Calculated properties

r2SCAN meta-GGA predicts that Zn₂NaRbP₂ (P3̄m1) has a calculated lowest direct bandgap of 1.31 eV.

r2SCAN meta-GGA gives Hf3CuZn3 (Imm2) a first-neighbor distance r(Cu–Zn) of 2.41 Å, a NN Zn–Zn separation of 2.47 Å, a first-neighbor distance r(Hf–Zn) of 2.82 Å and a first-neighbor distance r(Hf–Cu) of 2.85 Å.

r2SCAN meta-GGA predicts that Pd4GaAl3 (R-3m) has a zz component of the Ga electric-field-gradient tensor in its principal axis system of 0.24 ×10²¹ V/m², a Ga quadrupolar asymmetry parameter ηQ of 0.00, a magnitude of CQ(Ga) of 0.989 MHz and a highest NQR transition frequency for Ga of 0.495 MHz.

r2SCAN meta-GGA gives IrMnCrTi (F4̄3m) a Ti 3d orbital occupancy per atom of 3.0, a centroid of the occupied Ti 3d PDOS (EF = 0) of -2.48 eV, a Cr 3d orbital occupancy per atom of 5.1, a centroid of the occupied Cr 3d PDOS (EF = 0) of -2.63 eV, a Mn 3d orbital occupancy per atom of 5.5 and a centroid of the occupied Mn 3d PDOS (EF = 0) of -3.37 eV.